Calculated properties

[rev-vdW-DF2] reaction AlH2(hfac)* → AlH(hfac)* + H* on Al/Cu-terminated θ-CuAl2(101), hfac: hexafluoroacetylacetonate (remark: the barrier may be too low, as DFT didn't follow the whole path): aluminum-hydrogen distance in the activated complex (bond being broken) = 2.12 Å, magnitude of the imaginary vibrational wavenumber at the saddle point, slab kept rigid = 134 1/cm, Bader charge on the adsorbate in the transition state (net) = -1.35 e, zero-point energy correction to the forward activation energy = -0.05 eV
[rev-vdW-DF2] the reaction AlH2(Cp)* → AlH(Cp)* + H* on Al-terminated Ni2Al3(10-11): aluminum-hydrogen distance in the activated complex (bond being broken) = 2.61 Å, magnitude of the imaginary vibrational wavenumber at the saddle point, slab kept rigid = 67 1/cm, Bader charge on the adsorbate in the transition state (net) = -1.27 e, zero-point energy correction to the forward activation energy = 0.01 eV
[rev-vdW-DF2] elementary step AlH(CH3)2* → Al(CH3)2* + H* on CoAl(110) (Al/Co termination, CH2CHCH2 precoverage 3.3 nm⁻²), supercell area of 0.91 nm²: aluminum-hydrogen distance in the activated complex (bond being broken) = 2.64 Å, magnitude of the imaginary vibrational wavenumber at the saddle point, slab kept rigid = 418 1/cm, Bader charge on the adsorbate in the transition state (net) = 0.04 e, zero-point energy correction to the forward activation energy = -0.05 eV
[rev-vdW-DF2] reaction AlH3(N(CH3)3)* → AlH2(N(CH3)3)* + H* on Al-terminated RuAl(100) precovered with 1.9 chd per nm², 1.61 nm² cell, chd: 1,3-cyclohexadiene: aluminum-hydrogen distance in the activated complex (bond being broken) = 3.78 Å, magnitude of the imaginary vibrational wavenumber at the saddle point, slab kept rigid = 161 1/cm, Bader charge on the adsorbate in the transition state (net) = -0.59 e, zero-point energy correction to the forward activation energy = -0.09 eV